{"compound": "ErCo3Ga2", "space_group": "P6/mmm", "method": "PBE", "average volume per atom [Å3/atom]": 14.7}